First-principles data

r²SCAN gives Ti<sub>i</sub> in TiSi<sub>2</sub> (Cmcm, orthorhombic) (remark: not checked against measurements; its lowest form is Ti on Si's site plus Si interstitial; a lower path may exist; uses lower magnetic states in which it wasn't relaxed) an activation volume of migration along the b axis of 3.9 Å3, a Vineyard attempt frequency along b of 23 THz and an absolute value of the imaginary vibrational frequency of the transition state for the hop along b of 2.4 THz.
r²SCAN predicts that interstitial Mo in MoSi2 (I4/mmm) (remark: not checked against measurements; its lowest form is Mo on Si's site plus Si interstitial; a lower path may exist) has a ΔV<sub>m</sub> for basal-plane hops of 0.6 Å3, an in-plane attempt frequency ν* (Vineyard), basal plane of 16 THz and a magnitude of the imaginary frequency at the saddle point for basal-plane migration of 2.8 THz.